Computed values

HfPtAl [#157]; GGA-PBEsol; electronic density of states near the Fermi level (within about 0.4 eV) 0.392 states/eV per atom